First-principles data

| compound | system | theory | remark | result |
|---|---|---|---|---|
| amorphous In-Ga-Zn-O (In:Ga:Zn = 3:2:1) | Ga atom (bonded to 4 O; to 5 O without the defect; 3.00 Å from the defect) at interstitial H (charge -1; as a hydroxyl; nearest metals Ga at 2.4 Å, In at 2.7 Å, Ga at 2.8 Å, Ga at 3.0 Å and Ga at 3.0 Å) | r²SCAN | not checked against measurements; a learned potential made the glass; metals trap two of the electrons, and in HSE06 such forms are almost never as stable as charge +1; without the cell's charged background, about 0.2 eV higher per unit of positive charge; with the core hole its sign may differ | initial-state Ga 1s core-level shift (CLS) from the mean Ga binding energy in the defect-free film -0.23 eV; initial-state Ga 1s core-level binding energy shift relative to the same atom in the defect-free structure 0.01 eV |
| Ga2O3 (amorphous) | Ga atom (bonded to 4 O; 3.96 Å from the defect) at an O vacancy with one H 2.4 Å away (charge -1; as H on metal; the missing O was bonded to 4 Ga; the metals nearest to the vacant site are Ga at 1.2 Å, Ga at 1.5 Å, Ga at 3.2 Å, Ga at 3.4 Å and Ga at 3.4 Å) | r²SCAN | not checked against measurements; a learned potential made the glass; metals trap two of the electrons; without the cell's charged background, about 0.2 eV higher per unit of positive charge; with the core hole its sign may differ | initial-state Ga 1s core-level shift (CLS) from the mean Ga binding energy in the defect-free film 0.10 eV; initial-state Ga 1s core-level binding energy shift relative to the same atom in the defect-free structure -0.07 eV |
| amorphous gallium zinc oxide with an atomic Ga:Zn ratio of 5:1 | Ga atom (bonded to 5 O; to 4 O without the defect; 2.61 Å from the defect) at interstitial H (charge -1; as a hydroxyl; nearest metals Ga at 2.3 Å, Ga at 2.4 Å, Ga at 2.6 Å, Zn at 2.7 Å and Ga at 3.1 Å) | r²SCAN | not checked against measurements; a learned potential made the glass; metals trap two of the electrons; without the cell's charged background, about 0.2 eV higher per unit of positive charge; with the core hole its sign may differ | initial-state Ga 1s core-level shift (CLS) from the mean Ga binding energy in the defect-free film 0.00 eV; initial-state Ga 1s core-level binding energy shift relative to the same atom in the defect-free structure -0.25 eV |
| amorphous indium gallium oxide with an atomic In:Ga ratio of 1:5 | Ga atom (bonded to 5 O; 3.38 Å from the defect) at interstitial H (charge -1; as H on metal; nearest metals Ga at 1.6 Å, Ga at 2.1 Å, In at 2.9 Å, Ga at 3.0 Å and Ga at 3.0 Å) | r²SCAN | not checked against measurements; a learned potential made the glass; usually not the lowest form at this charge; without the cell's charged background, about 0.2 eV higher per unit of positive charge; with the core hole its sign may differ | initial-state Ga 1s core-level shift (CLS) from the mean Ga binding energy in the defect-free film 0.03 eV; initial-state Ga 1s core-level binding energy shift relative to the same atom in the defect-free structure 0.09 eV |
| amorphous Ga-Zn oxide (Ga:Zn = 1:2) | Ga atom (neighbours O at 1.80, 1.84, 1.88 and 1.90 Å; nearest metal Zn at 3.11 Å), defect-free, quenched sample 5 | r²SCAN | not checked against measurements; a learned potential made the glass | initial-state Ga 1s core-level shift (CLS) from the mean Ga binding energy in the defect-free film -0.19 eV |
| amorphous In-Ga-Zn oxide (In:Ga:Zn = 1:4:1) | Ga atom (bonded to 4 O; 3.65 Å from the defect) at an O vacancy holding two H (charge +2; as one H on metal and a hydroxyl; the missing O was bonded to 1 In, 1 Ga and 1 Zn; nearest metals Ga at 2.1 Å, Zn at 2.2 Å, In at 2.7 Å, Ga at 2.8 Å and Zn at 3.1 Å) | r²SCAN | not checked against measurements; a learned potential made the glass; without the cell's charged background, about 0.2 eV higher per unit of positive charge; with the core hole its sign may differ | initial-state Ga 1s core-level shift (CLS) from the mean Ga binding energy in the defect-free film -0.08 eV; initial-state Ga 1s core-level binding energy shift relative to the same atom in the defect-free structure 0.06 eV |
| amorphous In-Ga-Zn oxide (In:Ga:Zn = 10:1:1) | Ga atom (with a share of the trapped electrons; neighbours O at 1.82, 1.85 and 1.88 Å; nearest metal In at 2.69 Å; 4.02 Å from the defect) at interstitial H (charge -1; as a hydroxyl; nearest metals In at 2.6 Å, In at 2.6 Å, In at 2.8 Å, In at 2.9 Å and Zn at 2.9 Å) | r²SCAN | not checked against measurements; a learned potential made the glass; metals trap two of the electrons, and in HSE06 such forms are almost never as stable as charge +1; includes a lasting rearrangement of the glass; without the cell's charged background, about 0.2 eV higher per unit of positive charge; with the core hole its sign may differ | initial-state Ga 1s core-level shift (CLS) from the mean Ga binding energy in the defect-free film 0.11 eV; initial-state Ga 1s core-level binding energy shift relative to the same atom in the defect-free structure 0.39 eV |
| amorphous In-Ga-Zn-O (In:Ga:Zn = 2:1:3) | Ga atom (bonded to 4 O; 3.31 Å from the defect) at interstitial H (charge -1; as H on metal; nearest metals In at 1.8 Å, Zn at 2.4 Å, Zn at 2.5 Å, In at 2.8 Å and Zn at 3.0 Å) | r²SCAN | not checked against measurements; a learned potential made the glass; usually not the lowest form at this charge; without the cell's charged background, about 0.2 eV higher per unit of positive charge; with the core hole its sign may differ | initial-state Ga 1s core-level shift (CLS) from the mean Ga binding energy in the defect-free film 0.33 eV; initial-state Ga 1s core-level binding energy shift relative to the same atom in the defect-free structure 0.21 eV |
| amorphous In-Ga-Zn-O (In:Ga:Zn = 1:3:2) | Ga atom (bonded to 4 O; 2.31 Å from the defect) at interstitial H (charge -1; as a hydroxyl; nearest metals Ga at 2.3 Å, Zn at 2.5 Å, Zn at 3.0 Å, In at 3.2 Å and Zn at 3.4 Å) | r²SCAN | not checked against measurements; a learned potential made the glass; metals trap two of the electrons, and in HSE06 such forms are almost never as stable as charge +1; without the cell's charged background, about 0.2 eV higher per unit of positive charge; with the core hole its sign may differ | initial-state Ga 1s core-level shift (CLS) from the mean Ga binding energy in the defect-free film 0.47 eV; initial-state Ga 1s core-level binding energy shift relative to the same atom in the defect-free structure 0.33 eV |
| amorphous In-Ga-Zn oxide (In:Ga:Zn = 1:3:6) | Ga atom (bonded to 4 O; 2.52 Å from the defect) at an O vacancy holding one H (charge -1; as H on metal; the missing O was bonded to 4 Zn; nearest metals Zn at 1.6 Å, Zn at 1.8 Å, Zn at 1.8 Å, Zn at 2.3 Å and Zn at 3.1 Å) | r²SCAN | not checked against measurements; a learned potential made the glass; metals trap two of the electrons, and in HSE06 such forms are almost never as stable as charge +1; without the cell's charged background, about 0.2 eV higher per unit of positive charge; with the core hole its sign may differ | initial-state Ga 1s core-level shift (CLS) from the mean Ga binding energy in the defect-free film -0.38 eV; initial-state Ga 1s core-level binding energy shift relative to the same atom in the defect-free structure -0.11 eV |
| amorphous indium gallium oxide with an atomic In:Ga ratio of 2:1 | Ga atom (bonded to 4 O; 3.05 Å from the defect) at an O vacancy with one H 4.4 Å away (charge +1; as H on metal; the missing O was bonded to 1 In and 2 Ga; the metals nearest to the vacant site are Ga at 2.1 Å, Ga at 2.5 Å, In at 2.7 Å, In at 3.1 Å and Ga at 3.2 Å) | r²SCAN | not checked against measurements; a learned potential made the glass; without the cell's charged background, about 0.2 eV higher per unit of positive charge; with the core hole its sign may differ | initial-state Ga 1s core-level shift (CLS) from the mean Ga binding energy in the defect-free film -0.06 eV; initial-state Ga 1s core-level binding energy shift relative to the same atom in the defect-free structure 0.04 eV |
| amorphous indium gallium oxide with an atomic In:Ga ratio of 1:2 | Ga atom (bonded to 4 O; 3.88 Å from the defect) at an O vacancy (charge 0; the missing O was bonded to 1 In and 2 Ga; nearest metals Ga at 1.2 Å, In at 2.2 Å, Ga at 2.6 Å, Ga at 2.8 Å and Ga at 3.5 Å) | r²SCAN | not checked against measurements; a learned potential made the glass; with the core hole its sign may differ | initial-state Ga 1s core-level shift (CLS) from the mean Ga binding energy in the defect-free film 0.02 eV; initial-state Ga 1s core-level binding energy shift relative to the same atom in the defect-free structure 0.08 eV |